Calculated properties

When BaZrO3 (perovskite, 8 f.u.) with Ca-for-Zr substitution (×1) and O vacancy (×1) (most stable configuration found, stress-free, Pm symmetry, pseudocubic setting (a ≤ b ≤ c)) is calculated with DFT (PBEsol) (remark: not checked against measurements; includes local shifts around the defects), the avg. Zr polar shift ∥ a is 0.015 angstrom, the mean Zr polar displacement along the b axis is 0.010 angstrom and the c component of the average Zr polar displacement is 0.000 angstrom.